Simulation summary

LAK on r2SCAN geometries predicts that an O atom (of a hydroxyl; neighbours Ga at 1.97 Å (which has 4 O), In at 2.24 Å (5 O), Zn at 2.31 Å (5 O); H at 0.966 Å; 0.97 Å from the defect) at interstitial H (charge +1; as a hydroxyl; nearest metals Ga at 2.4 Å, In at 2.6 Å, Zn at 2.8 Å, Ga at 3.2 Å and Zn at 3.3 Å) in low-density a-InGaZnO4 (ρ = 4.75 g/cm³) (remark: such values missed their lab check; a learned potential made the glass) has a ¹⁷O NMR quadrupolar coupling parameter C_Q of -7.49 MHz and a η (EFG) of 0.55.